First-principles data

With r2SCAN on r2SCAN+rVV10 geometries, we obtain for HfS₂ (P-3m1) with Ta replacing 4.17% of the Hf atoms, i.e. 6.2×10²⁰ Ta atoms per cm³ (bulk layered crystal, periodic array of neutral dopants, at the undoped r2SCAN+rVV10 lattice, site symmetry -3m, no spin-orbit coupling) (remark: not checked against measurements; another form is close in energy, and other methods may prefer it; its carriers are neither clearly free nor bound) a band centre of the minority-spin Ta d states in the conduction band above the VBM of 1.63 eV, an onset of the minority-spin Ta d-derived conduction-band states above the VBM of 1.61 eV, a top of the minority-spin Ta d-derived conduction-band states, measured from the valence band maximum of 1.65 eV, a filling fraction of the minority-spin Ta d level resonant with the conduction band of 0.0 % and a Ta site projection of the spin-minority Ta d-derived conduction-band state of 36 %.